MoGe2O6 [C2/c], (001) surface, 10.6 Å film
functional: DFT (LDA)
remark: doubtful: it includes the strain energy of another functional's geometry
E_surf: 0.6 J/m2

Fe₃As(0001) slab [P6₃/mmc], t_film = 6.3 Å
functional: MACE-MPA-0 (machine-learned potential)
E_surf: 1.1 J/m2

CsZnAs [P-6m2], (11-20) surface, 6.3 Å film
functional: PET-OMat-S (machine-learned potential)
E_surf: 0.2 J/m2

Ba₃MnN₃(0001) slab [P6₃/m], t_film = 13.6 Å
functional: optPBE-vdW
remark: doubtful: it includes the strain energy of another functional's geometry
E_surf: 0.6 J/m2

Ti₆C₃N₂(110) slab [C2/m], t_film = 4.3 Å
functional: SG4
remark: doubtful: it includes the strain energy of another functional's geometry
E_surf: 3.1 J/m2

InSn(11-20) slab [P-6m2], t_film = 19.4 Å
functional: hybrid DFT (HSE06)
remark: doubtful: it includes the strain energy of another functional's geometry
E_surf: 0.4 J/m2

YPdAs₂(101) slab [P4/nmm], t_film = 11.1 Å
functional: TM
remark: doubtful: it includes the strain energy of another functional's geometry
E_surf: 1.1 J/m2

TiAl₂(010) slab [Pmmn], t_film = 9.4 Å
functional: r2SCAN+rVV10
remark: doubtful: it includes the strain energy of another functional's geometry
E_surf: 1.8 J/m2

Hf2Mo2C3 [C2/m], (001) surface, 15.6 Å film
functional: vdW-DF3-opt2
remark: doubtful: it includes the strain energy of another functional's geometry
E_surf: 2.6 J/m2

Sc₄InSnC₂(11-20) slab [P-6m2], t_film = 5.0 Å
functional: AM05
remark: doubtful: it includes the strain energy of another functional's geometry
E_surf: 1.6 J/m2

Ru₄PdSi₅(110) slab [P4/mmm], t_film = 8.3 Å
functional: r2SCAN+SOC
remark: doubtful: it includes the strain energy of another functional's geometry
E_surf: 1.4 J/m2

Ti2CrCo [P4/mmm], (110) surface, 6.3 Å film
functional: MACE-MPA-0 (machine-learned potential)
E_surf: 2.0 J/m2

Zr₂O(001) slab [P4₂/mnm], t_film = 4.9 Å
functional: DFT (LDA)
remark: doubtful: it includes the strain energy of another functional's geometry
E_surf: 2.0 J/m2

Sc2V3O8 [C2/m], (100) surface, 5.0 Å film
functional: MACE-MPA-0 (machine-learned potential)
E_surf: 1.2 J/m2

TiMo₄(0001) slab [R-3m], t_film = 18.1 Å
functional: DFT (LDA)
remark: doubtful: it includes the strain energy of another functional's geometry
E_surf: 3.3 J/m2

Y₃Ir(010) slab [Pnma], t_film = 4.6 Å
functional: r2SCAN+SOC
remark: doubtful: it includes the strain energy of another functional's geometry
E_surf: 0.9 J/m2